Task: estimate the r2SCAN result for LaIn4 [No. 65].
Answer: formation energy -0.5 eV per atom

Q: What does r2SCAN give for scheelite-type caesium pertechnetate [No. 88]?
A: The formation energy is -1.9 eV per atom.

Q: What does optB86b-vdW give for Ga2Se5 [No. 12]?
A: The formation energy is -0.4 eV per atom.

Q: What does r2SCAN give for SrMg2P2 [No. 164]?
A: The formation energy is -1.2 eV per atom.

Q: What does r2SCAN give for Ta2MoIr [No. 225]?
A: The formation energy is -0.4 eV per atom.

Q: What does r2SCAN give for V4Mo3Al [No. 229]?
A: The formation energy is -0.2 eV per atom.

Q: What does r2SCAN give for Ba7Ga32SnO56 [No. 5] (spin polarisation off)?
A: The formation energy is -2.2 eV per atom.

Q: What does r2SCAN+U give for MgVO2 [No. 141]?
A: The formation energy is -2.6 eV per atom.

Task: estimate the PBEsol result for V2InC [P63/mmc].
Answer: formation energy -0.4 eV per atom

Task: estimate the r2SCAN+rVV10 result for InSnSe3 [P-31m].
Answer: formation energy -0.5 eV per atom

Task: estimate the r2SCAN+rVV10 result for NbSiTe6 [No. 12].
Answer: formation energy -0.2 eV per atom

Task: estimate the r2SCAN result for Zr63Ru [Im-3m].
Answer: formation energy 0.1 eV per atom

Task: estimate the r2SCAN result for Ta2TcOs [No. 225].
Answer: formation energy -0.5 eV per atom

Task: estimate the r2SCAN+rVV10 result for Ag2CdSiTeSe3 [No. 1].
Answer: formation energy -0.4 eV per atom

Q: What does r2SCAN+rVV10 give for Sc4SbTe3 [No. 139]?
A: The formation energy is -1.3 eV per atom.

Task: estimate the r2SCAN+rVV10 result for Pb4Bi2S7 [No. 63].
Answer: formation energy -0.6 eV per atom

Task: estimate the r2SCAN+rVV10 result for Ta4Pd3Te16 [No. 12].
Answer: formation energy -0.4 eV per atom

Task: estimate the r2SCAN result for Ti12Ga8SiN3 [R32] (no spin).
Answer: formation energy -0.8 eV per atom

Task: estimate the r2SCAN result for TiAsTe [Immm].
Answer: formation energy -0.8 eV per atom

Task: estimate the HSEsol result for CaAg8Mg15Ga8Te32 [I-4].
Answer: formation energy -0.7 eV per atom

Task: estimate the r2SCAN result for LaNiSi2 [No. 63].
Answer: formation energy -0.8 eV per atom

Q: What does r2SCAN give for Y15Au16Sb [No. 225]?
A: The formation energy is -0.9 eV per atom.

Q: What does r2SCANh give for Mg8Hg3ZnS12 [P1]?
A: The formation energy is -1.3 eV per atom.

Q: What does r2SCAN give for CaHgO2 [No. 166]?
A: The formation energy is -1.9 eV per atom.